Compound & System & Theory & Remark & Bulk modulus (Voigt–Reuss–Hill average) [GPa] & Polycrystalline shear modulus in the Hill approximation [GPa] \\
\hline
tetragonal (P42/nmc) phase of Hf$_{0.5}$Zr$_{0.5}$O$_{2}$ doped with Bi on 18.8% of cation sites, with 4.69% of the O sites vacant for charge compensation & relaxed lattice parameters and positions (zero stress), one Hf$_{13}$Zr$_{13}$Bi$_{6}$O$_{61}$ SQS, no configurational averaging & r2SCAN+rVV10 & not checked against measurements; the tetragonal cell is distorted, and is tetragonal only on average & 159 & 71 \\